crystal	system	functional	remark	result
acetylacetone (enol) adsorbed on α-cristobalite SiO2(101) with 2.4 OSiMe3 and 2.4 OH per nm²	associative (non-dissociative) adsorption at 0.61 nm⁻²	RPBE-D3//r2SCAN+rVV10	not checked against measurements; distant slab atoms move, so it may depend on the cell's size; one of several forms of this termination; at best metastable, as a reacted form is lower in r2SCAN+rVV10	adsorption energy (negative if bound) -0.61 eV
Al(Me-amd)(C2H5)2/IrAl(110) (Al/Ir termination)	Me-amd: N,N'-dimethylacetamidinate	optB88-vdW//rev-vdW-DF2	the same calculation in rev-vdW-DF2 missed its lab check	adsorption energy E_ads (negative = bound) -2.16 eV; formation energy w.r.t. Al(s) + CH4(g) + NH3(g) + H2(g) 3.66 eV
NF3 adsorbed on Si(100)-(2×1) with one NH2 and one H per dimer, all NH2 on the same side of the row	associative (non-dissociative) adsorption at 0.85 nm⁻²	RPBE-D3//r2SCAN+rVV10	not checked against measurements; at best metastable, as a reacted form is lower in r2SCAN+rVV10	adsorption energy (negative if bound) -0.10 eV
C2H6(ads) on Si0.5Ge0.5(100)-(2×1)-Cl, with two Cl per dimer, one on each atom	associative (non-dissociative) adsorption at 0.82 nm⁻²	ωB97M-V//r2SCAN+rVV10	not checked against measurements; one random arrangement of the alloy	adsorption energy (negative if bound) -0.18 eV
WOF3* on Si-terminated t-WSi2(112)	-	rev-vdW-DF2	this method missed its lab check; some starts fell apart, so it may be short-lived	adsorption energy E_ads (negative = bound) -3.36 eV; formation energy w.r.t. W(s) + HF(g) + H2O(g) + H2(g) -3.28 eV
SiI4 adsorbed on the Ni/Si-terminated NiSi(111) surface	-	r2SCAN+rVV10//rev-vdW-DF2	the same calculation in rev-vdW-DF2 missed its lab check; some starts fell apart, so it may be short-lived	adsorption energy E_ads (negative = bound) -0.85 eV; formation energy taking HI(g), SiH4(g) and H2(g) as reference states -3.61 eV
AlMe2Cl adsorbed on W(110), with half a layer of O in threefold hollows (2×1)	associative (non-dissociative) adsorption at 0.88 nm⁻²	r2SCAN+rVV10	not checked against measurements; counts from the monomer, though the vapour can be largely dimers; at best metastable, as a reacted form is lower in r2SCAN+rVV10	adsorption energy (negative if bound) -1.91 eV
SiMe2Cl2 adsorbed on Ru(0001), with a full layer of H in fcc hollows	associative (non-dissociative) adsorption at 0.99 nm⁻²	rev-vdW-DF2	not checked against measurements	adsorption energy (negative if bound) -0.38 eV